First-principles data

Compound	Space group	System	Theory	Result	experimental value
Na2La2AlV2O10	I4/mmm	-	DFT (r2SCAN)	calculated energy gap 0.0 eV	-
La₂O₃	C2/m	(201̄) surface plane	DFT (r2SCAN)	surface energy σ 0.5 J/m^2	-
Al₅BeZnAg₅Te₁₂	C2	-	HSEsol	average volume per atom 29 Å^3/atom	-
Zn₃Hg₃Se₄S₂	P4̄2₁m	-	r2SCAN+rVV10	shear modulus μ 20 GPa; Young's modulus 53 GPa	-
SnGdI₈O₂₃Cl	P1	-	r2SCAN+rVV10	decomposition energy (negative if stable) 55 meV atom⁻¹; cohesive energy (E_coh) 3.23 eV per atom	-
ordered Ru₂Ge₀.₅Si₂.₅	Pca2₁	start: r²SCAN	G₀W₀@r2SCAN	smallest vertical quasi-particle gap at the G₀W₀ level with an r²SCAN reference 1.03 eV; ΔEg (direct minus fundamental, G0W0 from r²SCAN) 0.00 eV	-
CaMgS2	Pmma	-	DFT (r2SCAN)	average volume per atom 20 Å^3/atom	-
La3Th2Si3C	P63/mcm	(11-22) surface	DFT (r2SCAN)	work function φ 2.9 eV	-
γ-AlLiO₂	-	-	DFT (r2SCAN)	D_calc 2.63 g/cm³; decomposition energy (negative if stable) 11 meV atom⁻¹; cohesive energy (E_coh) 5.67 eV per atom	density 2.55 g/cm³ (γ)
Al₄Ba	Cmcm	-	DFT (r2SCAN)	√⟨v_F²⟩ 5.39 10⁵ m/s; plasma frequency for light polarized along a 3.29 eV; Drude plasma frequency for E ∥ b 1.90 eV; plasma energy along the c direction 1.92 eV	-
Ni₂CaAs₂	I4/mmm	-	DFT (r2SCAN)	magnetization M 0.0 μ_B/atom	-
PaBiK₂O₆	P23	-	DFT (r2SCAN)	calculated smallest direct gap 2.23 eV	-
VSbO₅	C2/c	neutral vacancy on the O sublattice, O-rich	r2SCAN+U	defect formation enthalpy ΔHf 2.8 eV	-
double perovskite WCa₃O₆	-	-	hybrid DFT (HSE06)	calculated smallest direct gap 4.91 eV	-
RhCo₂CuTe₆	P3̄1m	-	r2SCAN+rVV10	magnetization M 0.0 μ_B/atom	-
W₆SrO₁₂	R3̄	-	hybrid DFT (HSE06)	calculated energy gap 2.8 eV	-